First-principles data

According to AM05, a Se substitutional on As (Se$_{As}$) (site 2 of 3) in InAl$_{5}$N$_{3}$As$_{3}$ in Cm (1 in 9) (remark: doubtful: it includes the strain energy of another functional's geometry) has a substitutional energy of -0.63 eV. At the DFT-HSE06 level, the (100) surface of Y2Au2Pb in P42/mnm (11.9 Å film) shows a work function φ of 3.50 eV. At the MS0 level, the (11-20) facet of platinum nickel silicide (PtNi$_{2}$Si$_{3}$) in R3m (7.4 Å film) shows a DOS within ~0.2 eV of E$_{F}$ of 0.371 states/eV per atom. At the MS1 level, the (11-20) surface of Ti3VAl2N2 in P3m1 (7.3 Å film) shows a work function φ of 3.30 eV. According to MACE-MPA-0 (machine-learned potential), the Ag-Cu compound AgCu$_{9}$ in Pmmm has a bulk modulus K of 124 GPa. According to DFT-PBEsol, neutral Mn on the P site (Mn$_{P}$) in BaMnPF in P4/nmm (32-atom cell) has a DOS within ~0.4 eV of E$_{F}$ of 0.631 states/eV per atom and a maximum local spin moment of 1.537 μ_B. According to DFT-r2SCAN, Ba4Mg4Bi2SbAsH4 in Pm has a shear sound speed (polycrystalline) of 2.117 km s⁻¹ and a Debye temperature Θ$_{D}$ from the average sound velocity of 236.5 K. At the HSE06+D3(BJ) level, a sheet of WMoS3Se in C2/m (1 layer) (remark: doubtful) shows an ionization potential of 5.85 eV. According to PET-MAD-S 1.6 (machine-learned potential), the Ag-Ir-Cu compound Ag$_{2}$IrCu$_{21}$ in P2/m has a shear sound speed (polycrystalline) of 2.302 km s⁻¹ and a Debye temperature Θ$_{D}$ from the average sound velocity of 334.6 K. At the TM level, a neutral Sn self-interstitial (Sn$_{i}$) in barium tin oxide (BaSn$_{2}$O$_{3}$) in Pnna (24-atom cell, from the pure elements) (remark: doubtful: it includes the strain energy of another functional's geometry) shows an energy of formation of 2.50 eV. According to DFT-r2SCAN, Cu$_{2}$ZnGeTeSe$_{3}$ in P1 has a theoretical band-gap energy of 0.27 eV. According to PBEsol+SOC, a Be substitutional on Si (Be$_{Si}$) in Mg$_{2}$SiO$_{4}$ in P-3m1 (1 in 6) has a M$_{tot}$ per cell of 1.999 μ_B, a maximum local spin moment of 0.414 μ_B and a maximum on-site orbital magnetic moment (absolute value) of 0.031 μ_B. According to rVV10, a neutral S-on-Se antisite (site 1 of 2) in Mo3VS6Se2 in P3m1 (36-atom cell, from the pure elements) has an energy of formation of -0.62 eV. According to PET-OMat-S (machine-learned potential), a neutral vacant Se site (Vac$_{Se}$) (next to 6 Sn) in indium tin selenide (InSn$_{3}$Se$_{4}$) in P4/mmm (32-atom cell, from the pure elements) has an energy of formation of 1.90 eV. At the DFT-r2SCAN level, KRbNbBr$_{2}$I$_{4}$ in C2 shows a volume of 38.5 A^3/atom. At the MS-PBEl level, a Pd substitutional on Cu (Pd$_{Cu}$) in lanthanum copper oxide (LaCuO$_{3}$) in Imma (1 in 8) shows a DOS within ~0.4 eV of E$_{F}$ of 0.240 states/eV per atom.